Simulation summary

- diamond cubic silicon, sulfur substitutional adjacent to an indium substitutional, net magnetization 0 μB (q = +1), 1 μB (q = 0): HISS (remark: such values missed their lab check) vertical emission energy if radiative (electron capture at charge +1) 0.14 eV, vertical photoionization energy (electron release from charge 0) 0.23 eV, vertical emission energy if radiative (hole capture at charge 0) 1.19 eV, vertical photoionization energy (hole release from charge +1) 1.28 eV
- gaseous GeH3Cl, name: chlorogermane: G0W0@ωB97X-D3(BJ)//ωB97X-D3(BJ) (remark: not checked against measurements) binding energy of occupied level 5 (counted from the highest, with levels of like energy grouped) 24.9 eV
- amorphous SiO₂ film surface carrying 4.1 fluorine atoms per nm², ligand transfer F* + AlCl2(CH3) → Cl* + AlFCl(CH3), which hands Cl to a top Si atom (originally bonded to 3 O and 1 F), in-plane supercell area: 1.45 nm2: rev-vdW-DF2//r2SCAN+rVV10 (remark: r2SCAN+rVV10 missed its lab check on barriers; a higher saddle may lie on the way; one patch of a glass that a learned potential made; the surface is metastable, as it has a lower form) activation barrier (from the adsorbed state) 0.95 eV, transition-state energy (relative to the separated reactants) 0.26 eV, reverse barrier (from the adsorbed products) 0.78 eV, overall barrier (largest rise from any state to a later one, desorption included) 0.95 eV
- one Zr atom on free-standing monolayer 1H-MoSe2 with a vacancy of one Mo and three of its Se neighbours (cut from the upper face), where it lands from above, in a periodic sheet of 77 atoms: HSE06+rVV10 on r2SCAN+rVV10 geometries highest filled level relative to the vacuum (on the atom's side) -5.69 eV, lowest empty level relative to the vacuum (on the atom's side) -4.74 eV
- In-Ga-Zn oxide (amorphous, 5:1:6 metal atomic ratio), O atom (neighbours Zn at 1.91 Å (which has 3 O), In at 2.14 Å (6 O), In at 2.20 Å (6 O); 2.99 Å from the defect) at an O vacancy holding one H (charge 0; as H on metal; the missing O was bonded to 1 In, 1 Ga and 1 Zn; nearest metals Zn at 1.7 Å, Ga at 1.8 Å, In at 2.3 Å, Zn at 3.4 Å and Zn at 3.5 Å): LAK on r2SCAN geometries (remark: a learned potential made the glass; it may ionize in a larger cell; this form is never the stable one in HSE06) net s spin on the atom (in its PAW sphere) 0.006 electrons, net p spin on the atom (in its PAW sphere) 0.063 electrons
- Re-doped 2H-MoS₂ (P63/mmc) with 2% of Mo sites substituted (3.7×10²⁰ cm⁻³), non-SOC calculation, bulk layered phase, ordered array of charge-neutral dopants, undoped lattice constants from r2SCAN+rVV10: TASK on r2SCAN+rVV10 geometries (remark: not checked against measurements; its carriers are neither clearly free nor bound) shift of the valence band edge on doping (aligned at the host's cores) -0.019 eV, spectral weight kept by the valence band edge 99 %, share of the valence band edge on Re 1.0 %, spin splitting of the valence band edge (minority minus majority) 0.007 eV
- oxidative attack of aqueous H₂O₂, together with HF, on the Ge–Si bond of the SiGe model cluster Ge(SiH₃)₂(OH)-SiH₃, 1 mol dm⁻³ preassociated etchant, 3 further water molecules treated explicitly, oxidation in more than one elementary step: ωB97M-V/C-PCM//B3LYP-D4 (remark: this method missed its lab check; ωB97M-V's barriers for Ge and SiGe are far above those from measured etch rates) Gibbs energy barrier at 25 °C (largest rise from the reactants or any minimum reached first) 71.9 kJ/mol, log10 of the Eyring rate per bond in s⁻¹ (25 °C, 1 mol/L of preassociated etchant) 0.2
- CH₃CH₂OH* dissociation to CH₃CHOH* and H* on the Ir(111) surface with 1.9 preadsorbed EtCp ligands per nm², periodic surface cell of 1.61 square nanometres: RPBE//rev-vdW-DF2 (remark: it binds differently on the clean surface; the clean surface's cell may differ in width) energy of the transition state less that on the clean surface, both relative to the gas -0.02 eV
- HfZrO₄ (HZO) (space group Pc, #7), tantalum incorporated on the hafnium sublattice adjacent to carbon incorporated on the oxygen sublattice, polar orthorhombic phase, alternating Hf/Zr (001) layers, charge state -1, O site coordinated by 2 Hf (2.12–2.24 Å) and 2 Zr (2.15–2.26 Å): DFT-r2SCAN Bader charge of O (one atom 3.9 Å from the defect's centre) -1.33 e, Bader charge of O (one atom 4.7 Å from the defect's centre) -1.33 e, Bader charge of O (one atom 4.9 Å from the defect's centre) -1.32 e
- sinoite (disilicon dinitride oxide), phosphorus incorporated on the silicon sublattice adjacent to phosphorus incorporated on the silicon sublattice, charge -2, C1 symmetry, local vibrational mode: the 2nd highest of 2, mostly of atoms other than the defect's P, in a phonon gap: DFT-r2SCAN (remark: its lab check passed, but had no case like this) harmonic wavenumber 823 cm-1
- Ru (ruthenium) (space group Fm3̄m, #225), under uniaxial tension along [211], all other stress components relaxed: DFT-r2SCAN strain energy (at 1% tensile strain) 2.0 meV/atom, strain energy (at 2.5% tensile strain) 12.5 meV/atom, strain energy (at 5% tensile strain) 47.4 meV/atom
- NbC (niobium carbide) (space group Fm3̄m, #225), vacancy-mediated hafnium diffusion, substitutional on the Nb site, paired with V_Nb: optB86b-vdW on r2SCAN geometries (remark: not checked against measurements; activation energies built on it missed their lab check) migration barrier (in all three dimensions) 5.27 eV, top of the highest hop in which the guest moves (above the lowest guest-vacancy pair) 5.27 eV
- α-Al₂O₃(0001), clean to start with, with oxygen replaced by 2 fluorine atoms at 5.1 per nm², recoil ejection of AlF from the surface, AlF given 7.644 eV along the outward surface normal as one unit, bound by 2 Al-O and 2 Al-F bonds, Al 1.15 Å beneath the top atom, 1.37 nm² cell, T = 0 K, one MD run, leaving fragment counted as the kicked atoms and any ligands that stayed on them, without those that detached: r2SCAN molecular dynamics (remark: may be off, as the trajectory didn't conserve energy well) kinetic energy of the departing fragment along the normal (at 9.29 fs) 6.17 eV, kinetic energy of the departing fragment along the normal (at 21.17 fs) 3.64 eV, kinetic energy of the departing fragment along the normal (at 35.74 fs) 1.58 eV, kinetic energy of the departing fragment along the normal (at 63.8 fs) 0.67 eV, kinetic energy of the departing fragment along the normal (at 102.75 fs) 0.25 eV, kinetic energy of the departing fragment along the normal (at 141.75 fs) 0.13 eV
- ferroelectric orthorhombic hafnium oxide, scandium incorporated on the hafnium sublattice adjacent to magnesium incorporated on the hafnium sublattice, charge 0, spin 1/2, about C1 symmetry, nucleus: Sc with 6 O at 2.02 to 2.26 Å, part of the defect, 4.17 Å from the atom with the most spin: DFT-HSE06 (remark: a lower, rearranged state exists; the electron may be partly the host's own) net spin on the atom (in its Voronoi cell) 0.000 electrons
- α-quartz germanium dioxide (space group P3₁21, #152), hydrogen interstitial adjacent to nitrogen incorporated on the oxygen sublattice, charge +1, C1 symmetry, atom: the defect's H, with 1 N as neighbours: DFT-r2SCAN single-atom (Einstein) wavenumber (stiffest axis, with all other atoms held) 3140 cm-1, single-atom (Einstein) wavenumber (middle axis, with all other atoms held) 1093 cm-1, single-atom (Einstein) wavenumber (softest axis, with all other atoms held) 524 cm-1
- 4H-SiC (space group P63mc), Mg on Si's site next to P on Si's site, 4H polytype, charge 0, spin 1/2, on the quasi-cubic site of Si and the quasi-cubic site of Si, about C1 symmetry, nucleus: Si with 4 C at 1.85 to 1.89 Å, 1.85 Å from the atom with the most spin: r2SCAN on HSE06 geometries (remark: the isotropic part lacks core polarization) isotropic ²⁹Si hyperfine coupling a 26.1 MHz, axial ²⁹Si hyperfine coupling b (A∥ = a + 2b) 0.55 MHz